[one-shot HSE06 on r2SCAN+rVV10 orbitals and geometries] free-standing (001) slab of polar orthorhombic (Pca21) Hf0.5Zr0.5O2 with 12 cation layers, polarization along the c axis, alternating Hf/Zr layers, per 26 Å² surface cell: 2 adsorbed H2O per side, 1 H⁺ moved from the positive to the negative side (remark: this method missed its lab check; sensitive to the arrangement of H; the k-mesh can miss a band edge): ionization energy from the bulk VBM at the positive polar surface = 7.00 eV, ionization energy from the bulk VBM at the negative polar surface = 5.99 eV
[one-shot HSE06 on r2SCAN+rVV10 orbitals and geometries] free-standing (100) film of 8 cation layers cut from body-centred tetragonal (P42/mnm) GaN, clean slab, indexed to a 5.5 × 5.5 × 3.2 Å bulk cell (remark: not checked against measurements; the k-mesh can miss a band edge): IP (average of both sides) = 6.40 eV, electron affinity χ (two-surface average) = 3.30 eV, computed E_gap (counting any surface states) = 3.10 eV
[r2SCAN+rVV10] m-HfO2 (100) slab in vacuum (P21/c, 6 cation layers), 27 Å² surface cell with 1 O chemisorbed on each side of the slab in a peroxide configuration (remark: the same calculation in HSE06 missed its lab check; the k-mesh can miss a band edge): ionisation potential from the bulk valence band maximum at the higher-vacuum-level face = 9.04 eV, ionisation energy I from bulk E_v at the face with lower E_vac = 8.13 eV
[one-shot HSE06 on r2SCAN+rVV10 orbitals and geometries] a free-standing (-101) film of 8 cation layers cut from monoclinic (P21/c) ZrO2, with 1 × (O replaced by 2 Cl) on each face per 35 Å² cell (remark: not checked against measurements; the k-mesh can miss a band edge): IP (average of both sides) = 9.10 eV, electron affinity χ (two-surface average) = 4.27 eV, computed E_gap (counting any surface states) = 4.83 eV
[HSE06 on r2SCAN+rVV10 geometries] unsupported orthorhombic TiO2(001) film (α-PbO2 type, Pbcn, 6 cation layers), clean slab, indexed to a 4.5 × 5.5 × 4.9 Å bulk cell (remark: this method missed its lab check; the k-mesh can miss a band edge): average bulk-referenced IP of the two surfaces = 8.14 eV
[r2SCAN+rVV10] freestanding (101)-oriented tetragonal Hf0.5Zr0.5O2 (P42/nmc) thin film with a thickness of 6 cation layers, indexed on a 3.6 × 3.6 × 5.2 Å cell, Hf and Zr in alternate planes, bare, doped with 1 Sr for Hf and 1 O vacancy per 45 Å² cell, dopants in the outermost cation layer (remark: not checked against measurements; the doped film is only metastable; the k-mesh can miss a band edge): ionisation potential of the dopant-side surface = 6.35 eV, energy from the valence band maximum to the vacuum level at the far face = 6.64 eV, depth of the conduction band minimum below the vacuum level of the face near the dopants = 2.48 eV, χ (surface far from the dopants) = 2.77 eV, computed E_gap (counting any surface states) = 3.87 eV
[one-shot HSE06 on r2SCAN+rVV10 orbitals and geometries] unsupported slab model of β-Ga2O3(001) built from 6 cation layers of the C2/m crystal, 2 H2O adsorbed per side per 37 Å², (2×1) surface unit cell, indices of the 12.2 × 3.0 × 5.8 Å bulk cell (remark: this method missed its lab check; sensitive to the arrangement of H; the k-mesh can miss a band edge): average bulk-referenced IP of the two surfaces = 7.87 eV